Computed values

Rh (space group Fm-3m, #225), O atoms randomly occupying interstitial sites, 2.9 defects per 100 lattice sites / DFT (PBEsol) / density of states at the Fermi level: 1.3 states/(eV atom)
α-quartz SiO2 (space group P3221), Al on Si's site next to C on Si's site, charge 0, spin 1/2, about C1 symmetry, nucleus: Si with 4 O at 1.60 to 1.66 Å, 1.66 Å from the atom with the most spin / r²SCAN on HSE06 geometries / N↑ − N↓ in the atom's Voronoi cell: -0.007 electrons
the reaction NbF3* → NbF2* + F* on Si-terminated NbSi2(10-12) / RPBE//rev-vdW-DF2 (remark: the surface itself rearranges; no saddle, as the path falls straight to the products) / barrier along the proposed path, relative to the adsorbed reactant: 0.01 eV
GaN (hexagonal, P63mc) with 2.78% Se occupancy on the N site (1.2×10²¹ cm⁻³), periodic neutral impurities, r2SCAN lattice of the undoped host, spin-orbit coupling neglected / LAK on r²SCAN geometries (remark: not checked against measurements) / band velocity at EF normalised to the undoped value after correction for band folding by the dopant array: 0.99 / retained spectral weight (unfolded band, Fermi surface): 93 % / proportion of the band's wavefunction weight on Se sites at E = EF: 0.7 % / projected weight of the undoped band on the atom to be replaced, at the Fermi surface: 1.7 %
reaction [MoO2(OH)2(H2O)] + H3PO4 ⇌ [MoO2(H2PO4)(OH)(H2O)2] in aqueous solution, ligand, in any protonation state: phosphate / ωB97M-V/SMD//B3LYP-D4 with 12 explicit outer waters plus a DLPNO-CCSD(T) correction found without them (remark: not checked against measurements, and ωB97M-V/SMD's mean absolute error on binding constants is 1.8 log units) / decimal logarithm of the equilibrium constant K at 25 °C: 4.5
diamond cubic Si (space group Fd-3m), interstitial Ta, charge 0, spin 1/2, about C3v symmetry, nucleus: Si with 4 Si at 2.35 to 2.36 Å, 6.09 Å from the atom with the most spin, mean of 6 alike / r²SCAN on HSE06 geometries (remark: sensitive to the k-mesh; the isotropic part lacks core polarization) / isotropic HFCC of ²⁹Si: -8.16 MHz / anisotropic ²⁹Si hyperfine constant b (A∥ = a + 2b): -0.59 MHz
first transition state in the aqueous cleavage of the Si-C bond of Si(OH)3-CH2Cl (a cluster model of a low-k film, as made or after a plasma) by F⁻, 3 further explicit waters, etchant at 1 mol/L, associative path; at this point: Si-F forms / B3LYP-D4/C-PCM / silicon–carbon separation along the bond to the leaving group: 1.895 Å / abs(ν_imag): 117 cm-1 / Si···F distance for the bond being formed: 2.194 Å / angle θ between the incipient bond and the bond to the leaving group (LG): 77 °
NH3 adsorbed on N/Ti-terminated TiN(100) / rev-vdW-DF2 / adsorption zero-point energy difference, adsorbed minus free state: 0.09 eV / net Bader charge of the adsorbate: 0.03 e / ΔΦ (after minus before adsorption) at one adsorbate per 1.07 nm²: -0.54 eV / maximum harmonic vibrational wavenumber of the adsorbate: 3454 cm-1
reaction in water in which the HO2⁻ anion oxidizes the Ge–H bond of GeF3-H, 3 additional explicit water molecules, 1 M etchant, stepwise oxidation / ωB97M-V/SMD//B3LYP-D4 (remark: this method missed its lab check; probably too high, as this functional overestimates saddles with a long O-O bond; ωB97M-V's barriers for Ge and SiGe are far above those from measured etch rates) / Gibbs energy of activation at 25 °C taken as the largest increase from the reactants or any preceding minimum on or off the reaction path: 112.8 kJ/mol / log10 of the pseudo-first-order Eyring rate constant per bond in s⁻¹ at 25 °C and 1 mol/L etchant: -7.0 / dilute-limit log k at 25 °C (k = second-order Eyring rate constant per bond in M⁻¹ s⁻¹): 6.7
γ-TiAl(110) (Al termination) with a CH3CH(CH3)O adlayer, surface cell area 1.37 nm² / rev-vdW-DF2 (remark: the surface itself rearranges) / Φ at 5.1 adsorbates per nm²: 2.85 eV / layer-averaged Bader charge of the adsorbates at a surface density of 5.1 nm⁻²: -0.96 e / Φ at 5.8 adsorbates per nm²: 3.37 eV / layer-averaged Bader charge of the adsorbates at a surface density of 5.8 nm⁻²: -0.91 e
bare Mo(110), bis(tert-butylimido)bis(dimethylamido)molybdenum adsorbed on a full inhibitor layer of acetylacetone (enol) (bound by Hacac → C5H7O2* + ½ H2; 3.3 per nm²), less one molecule per cell,, 1.54 nm² cell / transition-state theory on optB88-vdW//r²SCAN+rVV10 (remark: not checked against measurements; with estimated vibrations) / activation energy of non-dissociative desorption at 250 °C (Arrhenius): 1.02 eV / log10[k_des,mol (s⁻¹)] at 150 °C: 7.5 / log10[k_des,mol (s⁻¹)] at 250 °C: 9.9 / log10[k_des,mol (s⁻¹)] at 350 °C: 11.4
the gas-phase dissociative ionization e⁻ + AuMe(CNMe) → Au(CNMe)⁺ + CH3 + 2 e⁻, CNMe: methyl isocyanide / PBE0-D3(BJ)//ωB97X-D3(BJ) (remark: not checked against measurements) / thermodynamic energy threshold E_thr at 0 K: 9.78 eV
TaCl5 adsorbed at the a-Al2O3 surface with an F density of 7.2 per nm², intact molecule, surface coverage 0.90 nm^-2 / r²SCAN+rVV10 (remark: not checked against measurements; one small patch, and a learned potential made the glass; the surface is metastable, as it has a lower form; a bond of the surface opens) / adsorption energy, negative when adsorption is favourable: -1.49 eV
ZnF2(110), top Zn atom (originally bonded to 5 F) carrying 2 HCOO (the surface has 2 F fewer), 1.65 nm² surface cell / r²SCAN+rVV10 (remark: a state may be metastable) / Bader charge on Zn: 1.50 e / sum of the Bader charges of the ligands: -1.36 e / outward atomic displacement of Zn: 0.12 Å / shortest Zn-surface bond distance, d_min: 2.02 Å / Nb(Zn–surface), remaining: 4
O vacancy with added H near the interface of SiO2 on the polar faces of GaN, depth 0.7 Å in a-SiO2 from interface 1 with the Ga face (0001) of GaN / r2SCAN meta-GGA (remark: one site in one model; not checked against measurements) / energy gain on capture of a free H atom (positive if bound) without change of the charge state +1: 3.72 eV / energy gain on capture of a free H atom (positive if bound) without change of the charge state 0: 2.57 eV / binding energy relative to an isolated H atom with the Fermi level at midgap of GaN (positive = bound): 3.52 eV
gas-phase SiH2Cl2 activation by RhCl(CO)2 through oxidative addition to yield RhH(SiHCl2)Cl(CO)2 / collision-limit rate theory on PBE0-D3(BJ)//ωB97X-D3(BJ) (remark: the same calculation in ωB97M-V missed its lab check on rates; no saddle was found, and the real rate may be far lower; may be far slower at low pressure) / base-10 logarithm of an upper limit to the limiting high-pressure rate constant k∞ in cm³ molecule⁻¹ s⁻¹ at 100 °C: -9.6 / base-10 logarithm of an upper limit to the limiting high-pressure rate constant k∞ in cm³ molecule⁻¹ s⁻¹ at 200 °C: -9.5 / base-10 logarithm of an upper limit to the limiting high-pressure rate constant k∞ in cm³ molecule⁻¹ s⁻¹ at 300 °C: -9.5 / base-10 logarithm of an upper limit to the limiting high-pressure rate constant k∞ in cm³ molecule⁻¹ s⁻¹ at 400 °C: -9.5
thermal ALD of WSi2 on Si-terminated tetragonal WSi2(112) from WF6, then Si3H8, doses: 10 Pa for 2 s then 100 Pa for 10 s, with 5 s purges / a mean-field microkinetic model on RPBE//rev-vdW-DF2 (worse than guessing on published processes) (remark: this model missed its lab check; some by-products' volatility is assumed; saturation is unsure, as dense layers rebuild the surface; no growth of WSi2; that may be false, as this functional puts deposition too far uphill) / net per-cycle Si growth at 400 °C: 0.00 atoms/nm² / net per-cycle W growth at 400 °C: 0.00 atoms/nm²
P42/nmc-phase ZrO2 with 12.5% Nb cation substitution compensated by vacancies on 3.12% of the cation sites, stress-free, Zr27Nb4O64 SQS supercell, one configuration / r²SCAN+rVV10 (remark: this method missed its lab check) / energy relative to the polar orthorhombic Pca2_1 phase: 15.4 meV per formula unit
cleavage of the Si–Si bond in the Si cluster model SiH(SiH3)(OH)-SiH3 by H3PO4 in water, direct mechanism with no adduct intermediate, 3 additional explicit waters, etchant concentration 1 mol/L / ωB97M-V/C-PCM//B3LYP-D4 (remark: this method missed its lab check) / effective activation Gibbs energy at 25 °C (maximum rise above the lowest preceding minimum, reactants included): 112.9 kJ/mol / log10 of the pseudo-first-order Eyring rate constant per bond in s⁻¹ at 25 °C and 1 mol/L etchant: -7.0
gas-phase electron-impact dissociative ionization e + GaClBr2 → GaBr2⁺ + Cl + 2e / PBE0-D3(BJ)//ωB97X-D3(BJ) (remark: not checked against measurements) / thermodynamic energy threshold E_thr at 0 K: 11.84 eV
organosilicate glass (SiCOH) with CH3/Si = 1/3 (Si30C10O55H30 model), one CO2 molecule / transition-state theory on r²SCAN on r²SCAN+rVV10 geometries (remark: not checked against measurements; the glass is a bond-switching model; may hold only below about 10^5 Pa; uncertain by an order of magnitude or more; a real film may be far more permeable; in some cells one of the path's saddles is unconfirmed, so the barrier may be too low) / lg P at 25 °C (permeability P in mol/(m·s·Pa), dilute permeant, median over 5 cells): -24.8
wurtzite GaN (space group P63mc), Ca on Ga's site next to interstitial H, net spin 1 μB at charge +1 and 0 μB at charge 0 / HSE06 hybrid DFT (remark: from an extrapolated curve; such barriers missed their lab check, and real ones can be far lower) / classical h⁺ capture barrier (CCD curve crossing, q_initial = 0): 0.12 eV / hole capture barrier from Marcus theory (initial charge state 0): 0.12 eV
Lu1 Si1 (space group Cmcm, #63), stoichiometric compound / PBEsol + transition-state theory with r²SCAN vibrations (remark: the same calculation in r2SCAN missed its lab check on diffusion in compounds; a lower path may exist) / local Arrhenius slope at 300 °C, as an activation energy, of the net-transport (not tracer) diffusivity of Si in the b direction: 4.71 eV / log10 D_Si (cm²/s) at 100 °C, ∥ b, net transport, not tracer: -62.9 / log10 D_Si (cm²/s) at 300 °C, ∥ b, net transport, not tracer: -40.7 / log10 D_Si (cm²/s) at 400 °C, ∥ b, net transport, not tracer: -34.5
the gas-phase reaction [FeCl2]2 → 2 FeCl2 / r²SCAN-D4//PBE0-D3(BJ) (remark: a ground state's spin is unsure) / dissociation enthalpy at 298 K: 155.0 kJ/mol
isolated neutral H–Ge diatomic system, energies in the center-of-mass system, collision at zero impact parameter, lowest state found / scalar-relativistic MP2 (remark: not checked against measurements) / closest-approach distance at 1 eV: 1.091 Å / closest-approach distance at 3 eV: 1.017 Å / closest-approach distance at 10 eV: 0.866 Å / closest-approach distance at 30 eV: 0.671 Å / closest-approach distance at 100 eV: 0.4436 Å / closest-approach distance at 300 eV: 0.2885 Å
Al3 Ru2 (space group I4/mmm, #139), N diffusing interstitially / r²SCAN+rVV10 on rescaled r²SCAN geometries (remark: not checked against measurements; reaching this path from the most stable site may cost more) / Em in the (001) plane (w/o ZPE): 1.42 eV / ZPE-corrected (001) in-plane migration barrier (ZPE from r2SCAN): 1.39 eV
amorphous InGaZnO4, O atom (bonded to 2 In and 2 Ga; 3.88 Å from the defect) at interstitial H (charge -1; as H on metal; nearest metals In at 1.8 Å, Zn at 2.0 Å, Ga at 2.9 Å, Ga at 3.0 Å and Ga at 3.2 Å) / LAK on r²SCAN geometries (remark: such values missed their lab check; a learned potential made the glass; usually not the lowest form at this charge; includes a lasting rearrangement of the glass) / NQCC C_Q for ¹⁷O: 2.31 MHz
gaseous Au(CNMe), name: (methyl isocyanide)gold / ωB97M-V without VV10//ωB97X-D3(BJ) / molecular dipole moment: 7.50 D
amorphous oxide of In and Ga in the atomic ratio 1:1, O atom (bonded to 1 In and 2 Ga at 1.83 to 2.10 Å), pristine structure from quench run 1 / HSE06 on r²SCAN geometries (remark: such values missed their lab check; a learned potential made the glass) / NQCC C_Q for ¹⁷O: 3.48 MHz
Mg and Zr co-doped wurtzite AlN (8.33% and 8.33% of cation sites, respectively), (0001)-oriented film at +2% biaxial strain, single Al40Mg4Zr4N48 special quasirandom structure, monodomain / DFT (PBEsol) (remark: the same calculation in r2SCAN+rVV10 missed its lab check) / d33,f along the film normal: 11.78 pm/V
gas-phase reaction InH2(SH) → InH2 + SH / a collision-limit estimate on PBE0-D3(BJ) (remark: not checked against measurements) / common logarithm of an upper bound on the high-pressure-limit rate constant in s⁻¹ at 200 °C: -19.0 / common logarithm of an upper bound on the high-pressure-limit rate constant in s⁻¹ at 300 °C: -12.8 / common logarithm of an upper bound on the high-pressure-limit rate constant in s⁻¹ at 400 °C: -8.4
gaseous WO(NH2), name: amidooxotungsten / CCSD(T)//ωB97X-D3(BJ) (remark: not checked against measurements) / VIE: 8.22 eV / vertical electron affinity: 1.22 eV